Simulation summary

compound; system; theory; remark; E_v of GaSe (vacuum level below the polar layer set to zero) [eV]
monolayer of GaSe atop a polar Al2Se3 monolayer isostructural with α-In2Se3; 1×1/1×1 stack, matching strain applied to the polar layer, its 6-fold side facing GaSe and its polarization P pointing away; r²SCAN+rVV10; not checked against measurements; -4.015